DFT results

* solid Ru(C6H4N)(C5H5) (C6H4N has SMILES [N-]=C=C1C=CC=C1), molecular crystal, space group P212121, 4 formula units per primitive cell, hypothetical packing copied from the Fe analogue: PBE0-D4//rev-vdW-DF2 (remark: the same calculation in rev-vdW-DF2 missed its lab check on differences between like compounds) static-lattice sublimation energy 97.0 kJ/mol, enthalpy change on sublimation at 298 K 91.0 kJ/mol, static sublimation energy (D4 dispersion term only) 88.7 kJ/mol
* bulk ferroelectric Hf0.5Zr0.5O2 (Pca2_1), ordered alloy, at -1% biaxial strain in its (111) plane: HSE06 on r²SCAN+rVV10 geometries (remark: not checked against measurements) calculated energy band gap 5.77 eV
* gas-phase protolysis Ni(CH2CHCH2)Cp + HCOOH → Ni(HCOO)Cp + CH3CHCH2: ωB97X-D3(BJ) Ni–C bond distance (reacting bond, first reactant) 1.94 Å, first-reactant Mayer bond order for the Ni–C bond that undergoes reaction 1.96, q_Hirshfeld(Ni) in the first reactant 0.10 e, reacting H-O bond distance in reactant 2 0.97 Å, MBO of the reacting H–O bond in reactant 2 0.95
* In-Ga-Zn oxide (amorphous, 4:2:3 metal atomic ratio), In atom (bonded to 6 O at 2.13 to 2.28 Å), defect-free, melt-quenched sample 1: r²SCAN with semicore states (remark: such values missed their lab check, which had only other elements; a learned potential made the glass) nuclear quadrupole interaction constant C_Q(¹¹⁵In) -128 MHz
* adsorbed NH3 + adsorbed F → adsorbed NH2 + adsorbed HF on Al-terminated RuAl(100): r²SCAN+rVV10//rev-vdW-DF2 (remark: the same calculation in rev-vdW-DF2 missed its lab check; a lower minimum lies just before the saddle) E_a relative to separately adsorbed reactants 1.85 eV
* clean W(110), surface W atom (bonded to H and 10 W, and to Si of the adsorbate; 0.1 Å above the adsorbate-free surface's top heavy atom; one of 3 alike) beside reacted SiH4 (split into SiH3 (on W) and H (on W)), surface coverage 0.88 nm⁻²: r²SCAN on r²SCAN+rVV10 geometries (remark: other products may be lower) ground-state Bader charge of W 0.17 e, W Bader charge (core-hole state, incl. hole charge) -0.48 e, range of initial-state W 4f7/2 core-level shifts among like atoms (max − min) 0.23 eV
* reaction C2H2* → 2 CH* on Mo/Si-terminated tetragonal MoSi2(110): harmonic transition-state theory on optB88-vdW//rev-vdW-DF2 (remark: the same calculation in rev-vdW-DF2 missed its lab check on barriers) log10 k_fwd (s⁻¹) at 200 °C -3.5, log10 k_fwd (s⁻¹) at 300 °C -0.5, log10 k_fwd (s⁻¹) at 400 °C 1.6, log10 k_b (s⁻¹ per site, unit coverages) at 300 °C -8.2, log10 of the reactive sticking coefficient at 300 °C 0.0
* MnP-type PdSi(010) roughened by a half-monolayer strip of its own atoms between two straight steps, step spacing ≈ 12.3 Å, surface cell area 137 Å²: PBEsol + Boltzmann transport (remark: the same calculation in r2SCAN missed its lab check on pure metals) diffuse scattering fraction 1 - p (0 for specular scattering) 0.765, (ρ_film − ρ_0)·t/2 for a thick film with two identical surfaces, averaged over current directions 17.89 μΩ cm nm, size-effect resistivity increase × thickness for one surface (thick film, J ∥ [100], J ∥ steps) 10.21 μΩ cm nm, (ρ − ρ_bulk)·t per surface of a thick film (current along [001], ⊥ steps) 25.43 μΩ cm nm
* gas-phase reaction InMe2(NEtMe) → InMe2(NHMe) + C2H4: CCSD(T)//PBE0-D3(BJ) (remark: not checked against measurements) enthalpy change of the reaction at 298 K 76.9 kJ/mol
* a-Al2O3 with OH coverage of 7.2 nm⁻², N atom (in C10H31N5Ta; bonded to H, 2 C and Ta; donating an H bond to O) of reacted Ta(NMe2)5 (turned into C10H31N5Ta (with H from the slab, on O)), surface coverage 0.45 nm⁻²: r²SCAN on r²SCAN+rVV10 geometries (remark: one small patch, and a learned potential made the glass; the surface is metastable, as it has a lower form; other products may be lower) ground-state Bader charge of N -1.23 e, N Bader charge (core-hole state, incl. hole charge) -1.23 e, number of electrons gained by the adsorbate on core-hole formation from Bader analysis, which overestimates the charge transfer 0.10
* In-Ga-Zn oxide (amorphous, 1:1:4 metal atomic ratio), Zn atom (bonded to 4 O; 3.14 Å from the defect) at an O vacancy (charge +2; the missing O was bonded to 1 In, 1 Ga and 2 Zn; nearest metals Zn at 1.7 Å, Zn at 2.1 Å, Ga at 2.3 Å, In at 2.7 Å and Zn at 3.1 Å): HSE06 on r²SCAN geometries (remark: such values missed their lab check; a learned potential made the glass) zinc-67 quadrupolar coupling C_Q -21.0 MHz
* beta-Si3N4 [P63/m], interstitial Ag, charge +1, atom: Si with 4 N at 1.70 to 1.77 Å, 2.7 Å from the defect: HSE06 ΔSCF on r²SCAN geometries (remark: such values missed their lab check; the frozen core may make Si's shifts 10 to 20% too large) Si 2p BE shift vs. pristine crystal 0.65 eV